Calculations on LaW2B6 (Immm) with r²SCAN yield an absorptive part of the interband relative permittivity at 3 eV of 12 and an absorptive part of the interband relative permittivity at 5 eV of 12.
Calculations on CaAu10In (Pmmm) with r²SCAN yield an absorptive part of the interband relative permittivity at 3 eV of 9.2 and an absorptive part of the interband relative permittivity at 5 eV of 4.9.